Computed values

Task: estimate the r2SCAN result for Al1 Lu1 Pt1 [Pnma].
Answer: magnetic moment 0.00 μB per atom

Q: What does r2SCAN+D4 give for Bi4Sb2Te3 [P-3m1]?
A: The magnetic moment is 0.00 μB per atom.

Task: estimate the r2SCAN+rVV10 result for Ru2 Sn1 Zn1 [P63/mmc].
Answer: magnetic moment 0.52 μB per atom

Task: estimate the r2SCAN result for YSe [R3m].
Answer: magnetic moment 0.00 μB per atom